Simulation summary

compound & space group & system & functional & remark & result & measured \\
\hline
DyHTe & P-6m2, no. 187 & - & GGA-PBE & 4f moments left out & magnetization M 0.00 μB/atom & - \\
Na2VF4 & Pbam, no. 55 & - & r²SCAN+U & - & V/N 12.3 Å³ per atom & - \\
Ba2RhZn3 & P6_3/mmc, no. 194 & - & r²SCAN & - & V/N 24.6 Å³ per atom & - \\
YPt2In & P6_3/mmc, no. 194 & - & r²SCAN & - & crystallographic density D_x 12.19 g/cc; formation energy with respect to competing phases -27 meV per atom; crystal binding energy relative to isolated atoms 5.53 eV atom⁻¹; D(E_F) 0.56 per eV per atom & - \\
MnSO4 & I-42m, no. 121 & double counting: following, kelvin: 600 & PBEsol+DMFT at 600 K, paramagnetic & - & energy gap from paramagnetic DMFT 6.3 eV; maximum persistent local moment μ_loc (one Cartesian component, paramagnetic DMFT) 4.9 Bohr magnetons; largest unscreened (instantaneous) local moment along one axis within DMFT 4.91 Bohr magnetons & - \\
CuI & P4/nmm & - & HSE & - & calculated band-gap energy 2.91 eV & CuI (F-43m): band gap 2.95 eV (298 K) \\
Hg2CdSe3 & Imm2 & - & r²SCAN+rVV10 & - & incompressibility 53 GPa & - \\
MgCrO4 & I-4 & - & r²SCAN+U & - & magnetization M 0.00 μB/atom & - \\
CsRb2Ag3Sb2 & R-3m & no spin & r²SCAN & - & V/N 34.9 Å³ per atom & - \\
NdNbO4 & C2/c, no. 15 & - & r²SCAN & - & crystallographic density D_x 6.22 g/cc; formation energy with respect to competing phases -93 meV per atom & - \\
RhTe6 & R-3 & - & r²SCAN+rVV10 & - & calculated band-gap energy 0.00 eV & - \\
La2TiVO6 & C2/m, no. 12 & - & r²SCAN+U & - & V/N 12.4 Å³ per atom & - \\
NaMn4O8 & C2/m, no. 12 & - & r²SCAN & - & magnetization M 0.00 μB/atom & - \\
FeScF6 & R-3, no. 148 & - & r²SCAN & - & elastic shear modulus 29.7 GPa; elastic modulus 55 GPa & - \\
Ti4CoC3 & P6_3/mmc, no. 194 & - & r²SCAN & - & V/N 11.2 Å³ per atom & - \\
MnCrVSe3 & Cc, no. 9 & - & a study of an altermagnet's splitting in HSE06 (with r²SCAN's k-mesh correction) & from a coarse k-mesh & mean AM spin splitting at the HSE06 level 0.092 eV & - \\